* Pd3Au8 (space group C2/m): hybrid DFT (HSE06) electronic density of states near the Fermi level (within about 0.4 eV) 0.232 states/eV per atom
* GaIr3La2 (space group #166): DFT (PBEsol) electronic density of states near the Fermi level (within about 0.4 eV) 0.562 states/eV per atom
* Bi2RhY (space group #129), neutral missing Rh atom, simulation box of 32 atoms: DFT-LDA electronic density of states near the Fermi level (within about 0.4 eV) 0.638 states/eV per atom
* HfIrGe (space group Pnma): DFT (r2SCAN) electronic density of states near the Fermi level (within about 0.4 eV) 0.505 states/eV per atom
* CaNi4O8 (space group #166), Sn-on-Ni substitution (site 1 of 2), substitution level 1/8: hybrid DFT (HSE06) (remark: doubtful: the cell isn't fully relaxed) electronic density of states near the Fermi level (within about 0.4 eV) 0.000 states/eV per atom, total magnetization of the cell 4 Bohr magnetons, maximum spin magnetic moment on a single atom 1.740 Bohr magnetons
* V3C2 (space group R-3c), neutral C vacancy, 40-atom cell: DFT (r2SCAN) electronic density of states near the Fermi level (within about 0.4 eV) 0.546 states/eV per atom
* HfSe3 (space group #11), Si-on-Se substitution (site 1 of 3), x_Si = 8.33%: rVV10 electronic density of states near the Fermi level (within about 0.4 eV) 0.280 states/eV per atom
* Al5CuLaMo (space group #5): DFT (r2SCAN) electronic density of states near the Fermi level (within about 0.4 eV) 0.468 states/eV per atom